formula; symmetry; system; theory; remark; result
Sr4SbBr5; C2/m; -; hybrid DFT (HSE06); -; theoretical lowest direct bandgap 2.247 eV
Cs2CuNiAs2; P1; -; optB86b-vdW; -; theoretical VBM–CBM gap 0.0 eV
Cd2HgTe3; -; thin film exposing the (100) face, approximately 14 Å in thickness, {11-20}-oriented with respect to the parent hexagonal axes; PBEsol+D3; -; electron affinity (EA) 4.0 eV
Zn3STe2; Imm2; (010) slab, 12.4-Å-thick slab; WC; -; electron affinity (EA) 3.5 eV
TiTa2Mo6; P-31m; (10-10) slab, 13.3-Å-thick slab; HSE12s; doubtful: it includes the strain energy of another functional's geometry; specific surface energy 3.1 J/m²
HfFe4Ge6; I-42m; -; PET-OMat-S (machine-learned potential); -; "VRH shear modulus G 84.74 GPa; E_VRH 213.8 GPa; stiffness matrix element C11 283.2 GPa; stiffness matrix element C12 53.06 GPa; stiffness matrix element C13 99.97 GPa; stiffness matrix element C33 273.6 GPa"
Au4Ag3Sn2; C2/m; (110) slab, 7.7-Å-thick slab; r2SCAN+D3(BJ); -; density of states N(E) averaged over approximately EF ± 0.2 eV 0.314 states/eV per atom
MoZn3; Pm-3m; neutral Mo-on-Zn antisite, 32-atom cell; SOGGA11; -; density of states N(E) averaged over approximately EF ± 0.4 eV 0.373 states/eV per atom
KBa2BiO5; Immm; (100) slab, 8.6-Å-thick slab; HISS+SOC; -; theoretical lowest direct bandgap 3.606 eV
Hg3SeTe2; Imm2; (010) slab, 13.6-Å-thick slab; DFT (r2SCAN); -; specific surface energy 0.1 J/m²
Co; R-3m; (0001) slab, 14.7-Å-thick slab; r2SCAN+rVV10; -; "density of states N(E) averaged over approximately EF ± 0.2 eV 0.794 states/eV per atom; maximum local spin moment 2.130 μB"
Al7As6Sb; Cm; -; DFT (r2SCAN); -; "lattice parameter along the a axis 13.48 Å; unit-cell edge length b 4.067 Å; lattice parameter c 12.19 Å"
MgRhSb; F-43m; -; DFT (PBEsol); -; theoretical VBM–CBM gap 0.0 eV
YCu3Al2; Cmcm; Zr_Y defect, 1 out of 4; hybrid DFT (HSE06); -; density of states N(E) averaged over approximately EF ± 0.4 eV 0.352 states/eV per atom
Al3PAsSb; C2221; v_Sb (q = 0) defect, 24-atom cell, chemical potentials of the pure elements; optB88-vdW; doubtful: it includes the strain energy of another functional's geometry; E_form 2.9 eV
Fe3RhPd2; Cmmm; -; DFT (PBEsol); -; "density of states N(E) averaged over approximately EF ± 0.2 eV 0.891 states/eV per atom; spin polarisation near the Fermi level -27.38 %; maximum local spin moment 2.875 μB"
BaAu2SnS4; I222; (010) slab, 11.5-Å-thick slab; DFT (r2SCAN); -; VBM depth below vacuum 6.1 eV
CsNaHgTe2; C2/m; v_Cs (q = 0) defect, 30-atom simulation cell; r2SCAN+D4; -; "M_tot per cell 0.977 μB; maximum local spin moment 0.082 μB"
InVO4-V; -; -; hybrid DFT (HSE06); -; "lattice parameter along the a axis 4.723 Å; unit-cell edge length b 5.633 Å; lattice parameter c 4.921 Å"
CeNi2As2; P4/nmm; (100) surface, 4.2 Å film; hybrid DFT (HSE06); -; theoretical VBM–CBM gap 0.0 eV
Ga6P5Sb; Cm; -; MACE-MPA-0+D3(BJ) (machine-learned potential); -; "VRH shear modulus G 30.54 GPa; E_VRH 81.27 GPa; Poisson's ratio νH in the Hill approximation 0.331; Vickers hardness HV from an empirical formula 4.611 GPa; polycrystalline longitudinal elastic wave velocity vl 5.158 km s⁻¹; transverse wave speed cT in a polycrystalline solid 2.595 km s⁻¹"
Ta2NbP; -; (010) film, about 14 Å thick (on the ordered crystal's own axes); hybrid DFT (HSE06); -; density of states N(E) averaged over approximately EF ± 0.2 eV 0.508 states/eV per atom
Sr2AgB2S6; C2/m; -; TM; -; volume 21 Å³ per atom
La3Ir7Pt2; C2/m; Ce_La defect (16-fold site), 1 out of 9; DFT (r2SCAN); -; density of states N(E) averaged over approximately EF ± 0.4 eV 0.767 states/eV per atom